Calculated properties

When PbZrO3 (Pbam) is measured, the refractive index is 2.2 (at 589 nm, greatest principal value) and the electronic permittivity is 4.8. With r2SCAN shifted to the HSE06 gap, we obtain for PbZrO3 (Amm2, No. 38) a refractive index extrapolated to infinite wavelength of 2.29, an electronic dielectric constant of 5.24, a real refractive index (589 nm) of 2.37, a Δn(λ → ∞) of 0.045, a birefringence at 589 nm of 0.051 and an Abbe value of 23.